DFT results

Sr4ZrO6 (space group R-3c)
functional: SevenNet-l3i5 (machine-learned potential)
Voigt–Reuss–Hill shear modulus: 44.08 GPa
VRH-averaged elastic modulus E: 112.8 GPa
C11: 127.8 GPa
C12: 60.83 GPa
C13: 47.15 GPa
C33: 211.8 GPa